{"compound": "InGaZnO₄ in the amorphous state", "system": "Zn atom (neighbours O at 1.96, 1.99, 2.12 and 2.43 Å; H at 1.62 Å; nearest metal Ga at 2.78 Å; 1.62 Å from the defect) at an O vacancy with one H 2.1 Å away (charge -1; as H on metal; the missing O was bonded to 1 Ga and 2 Zn; the metals nearest to the vacant site are Zn at 1.4 Å, Ga at 1.6 Å, Zn at 2.8 Å, Zn at 3.4 Å and Zn at 3.6 Å)", "method": "LAK on r2SCAN geometries", "remark": "such values missed their lab check; a learned potential made the glass; metals trap two of the electrons, and in HSE06 such forms are almost never as stable as charge +1", "quadrupole coupling C_Q of ⁶⁷Zn [MHz]": 20.2, "field-gradient asymmetry η": 0.74}
{"compound": "amorphous phase of In-Ga-Zn-O with 1:3:6 cation stoichiometry", "system": "Zn atom (with a share of the trapped electrons; neighbours O at 1.91, 1.96 and 2.48 Å; nearest metal Ga at 2.51 Å; 1.54 Å from the defect) at an O vacancy holding one H (charge -1; as H on metal; the missing O was bonded to 1 In, 1 Ga and 2 Zn; nearest metals Zn at 1.5 Å, Ga at 1.7 Å, Zn at 2.0 Å, In at 2.6 Å and Ga at 3.5 Å)", "method": "LAK on r2SCAN geometries", "remark": "such values missed their lab check; a learned potential made the glass; metals trap two of the electrons, and in HSE06 such forms are almost never as stable as charge +1", "quadrupole coupling C_Q of ⁶⁷Zn [MHz]": 39.4, "field-gradient asymmetry η": 0.44}